First-principles data

## zinc-blende AlAs [F-43m], P dopant on an Al site, charge state +2, free-carrier scattering neglected
r2SCAN + T-matrix and Boltzmann transport results
remark: this method missed its lab check on dopants that give free carriers; the defect's scattering is probably a little low
lattice thermal conductivity at 300 K for a defect concentration of 1 × 10¹⁷ cm⁻³: 100 W/(m K)
κL at 300 K with 1 × 10¹⁸ defects/cm³: 99.4 W/(m K)
phonon contribution to the thermal conductivity at 300 K with 1 × 10¹⁹ defects per cm³: 91.1 W/(m K)
lattice thermal conductivity at 300 K for a defect concentration of 1 × 10²⁰ cm⁻³: 58.9 W/(m K)
lattice part of the thermal conductivity at 300 K with 1 × 10²¹ defects per cm³: 25.9 W/(m K)

## free-standing slab model of the anatase (I41/amd) TiO2 (100) surface containing 12 cation layers, no adsorbates
r2SCAN on r2SCAN+rVV10 geometries results
remark: not checked against measurements
surface energy γ (mean of both faces): 0.8 J m⁻²
abs(E_vac(top face) − E_vac(bottom face)): 0.03 eV

## the gas-phase dissociation MoBr5 → MoBr4 + Br
r2SCAN-D4//ωB97X-D3(BJ) results
remark: not checked against measurements
D_0: 1.42 eV

## bilayer heterojunction with a GaS top layer and a polar CuInP2S6 bottom layer, polar layer strained into a √3×√3 on 1×1 coincidence cell at 30° rotation, with both its copper side and its dipole facing GaS
optB86b-vdW results
remark: not checked against measurements
interlayer adhesion energy: 20.52 meV/Å²
interlayer spacing d (between the facing atomic planes): 3.120 Å
electrostatic potential offset of the upper vacuum from the lower vacuum: 0.487 V